First-principles data

compound & functional & remark & energy relative to the fluorite structure [meV/atom] \\
\hline
t-hafnium oxide & DFT (LDA) & doubtful: it includes the strain energy of another functional's geometry & -15.52 \\